{"formula": "Ti₃Os", "sg": "Pm3̄n, No. 223", "xc": "r2SCAN meta-GGA", "net magnetic moment [μB per atom]": 0.00}
{"formula": "AgAuS", "sg": "Cmcm, No. 63", "xc": "r2SCAN meta-GGA", "net magnetic moment [μB per atom]": 0.00}
{"formula": "NbB₂", "sg": "R3̄m, No. 166", "xc": "r2SCAN meta-GGA", "net magnetic moment [μB per atom]": 0.00}
{"formula": "Na₄Mo₃O₁₀Cl₂", "sg": "Fmm2, No. 42", "xc": "r2SCAN meta-GGA", "net magnetic moment [μB per atom]": 0.00}
{"formula": "Cs₃GaWO₆", "sg": "P2/m, No. 10", "xc": "r2SCAN meta-GGA", "net magnetic moment [μB per atom]": 0.00}
{"formula": "Ba₂AgPI₂", "sg": "P6₃/mmc, No. 194", "xc": "r2SCAN+rVV10", "net magnetic moment [μB per atom]": 0.00}
{"formula": "Mn₂SeS", "sg": "P4/nmm, No. 129", "xc": "r2SCAN meta-GGA", "net magnetic moment [μB per atom]": 0.00}
{"formula": "BaIn₄", "sg": "I4/mmm, No. 139", "xc": "r2SCAN meta-GGA", "net magnetic moment [μB per atom]": 0.00}
{"formula": "LaAl", "sg": "Cmcm", "xc": "r2SCAN meta-GGA", "net magnetic moment [μB per atom]": 0.00}
{"formula": "Sc₂GaO₃(BO₃)", "sg": "C2/m, No. 12", "xc": "DFT (PBEsol)", "net magnetic moment [μB per atom]": 0.00}
{"formula": "AgCuS", "sg": "Cmcm, No. 63", "xc": "r2SCAN+rVV10", "net magnetic moment [μB per atom]": 0.00}
{"formula": "Li2B2C", "sg": "Cm", "xc": "r2SCAN+rVV10", "net magnetic moment [μB per atom]": 0.00}
{"formula": "Zr3Nb2NiBi3", "sg": "P63/mcm", "xc": "r2SCAN meta-GGA", "net magnetic moment [μB per atom]": 0.00}
{"formula": "Na2CoScO4", "sg": "P2/m", "xc": "r2SCAN+rVV10", "net magnetic moment [μB per atom]": 0.00}
{"formula": "half-Heusler LiMgSb", "xc": "r2SCAN meta-GGA", "net magnetic moment [μB per atom]": 0.00}
{"formula": "SrMg₅As₄", "sg": "P3̄m1, No. 164", "xc": "r2SCAN meta-GGA", "net magnetic moment [μB per atom]": 0.00}
{"formula": "Ba₂RhH₄", "sg": "I4/mmm, No. 139", "xc": "DFT-LDA", "net magnetic moment [μB per atom]": 0.00}
{"formula": "Mg5Ni2Ge", "sg": "I4/mcm", "xc": "r2SCAN meta-GGA", "net magnetic moment [μB per atom]": 0.00}
{"formula": "HfPtSi", "sg": "F-43m", "xc": "r2SCAN meta-GGA", "net magnetic moment [μB per atom]": 0.00}
{"formula": "DyAl₂Si₂", "sg": "P3̄m1, No. 164", "xc": "r2SCAN meta-GGA", "remark": "4f moments left out", "net magnetic moment [μB per atom]": 0.00}
{"formula": "AgAuI2", "sg": "I-42d", "xc": "r2SCAN+rVV10", "net magnetic moment [μB per atom]": 0.00}
{"formula": "Ga₄P₃HS", "sg": "Pmn2₁, No. 31", "xc": "r2SCAN+D4", "net magnetic moment [μB per atom]": 0.00}
{"formula": "GaGe₂Te₃", "sg": "P3m1, No. 156", "xc": "r2SCAN+rVV10", "net magnetic moment [μB per atom]": 0.00}
{"formula": "Li₂O", "sg": "Fm3̄m, No. 225", "xc": "DFT (PBEsol)", "net magnetic moment [μB per atom]": 0.00}
{"formula": "ScSiO2(PO4)", "sg": "P1", "xc": "r2SCAN meta-GGA", "net magnetic moment [μB per atom]": 0.00}
{"formula": "CaRh", "sg": "Pm3̄m, No. 221", "xc": "r2SCAN meta-GGA", "net magnetic moment [μB per atom]": 0.00}
{"formula": "NaCa2Pd3H2", "sg": "P4/mmm", "xc": "r2SCAN meta-GGA", "net magnetic moment [μB per atom]": 0.00}
{"formula": "rhombohedral Cr₂S₃", "sg": "R3̄, No. 148", "xc": "r2SCAN meta-GGA", "remark": "the magnetic order is undecided", "net magnetic moment [μB per atom]": 0.00}
{"formula": "HgAl₂Te₄", "sg": "I4̄2m, No. 121", "xc": "r2SCAN+rVV10", "net magnetic moment [μB per atom]": 0.00}
{"formula": "Zr₂HS₃Cl₃", "sg": "Cm, No. 8", "xc": "r2SCAN+rVV10", "net magnetic moment [μB per atom]": 0.00}
{"formula": "TiVZnB₂", "sg": "Amm2, No. 38", "xc": "r2SCAN meta-GGA", "net magnetic moment [μB per atom]": 0.00}
{"formula": "Ni4FeO5", "sg": "I4/m", "xc": "r2SCAN+U", "net magnetic moment [μB per atom]": 0.00}